Simulation summary

compound, symmetry, theory, cell volume per atom [Å³/atom]
Ti5Ge4, Pnma, r²SCAN, 16.0